DFT results

Calculations on Rh5Ir2Pt (I4/mmm) with r2SCAN yield a Rh 4d contribution to N(EF) in states per eV per Rh atom of 1.16, an Ir 5d contribution to N(EF) in states per eV per Ir atom of 0.93 and a Pt 5d contribution to N(EF) in states per eV per Pt atom of 0.80.
Calculations on Na2GeIr2S6 (C2/m) with r2SCAN yield a calculated lowest direct energy gap with spin–orbit effects of 1.95 eV.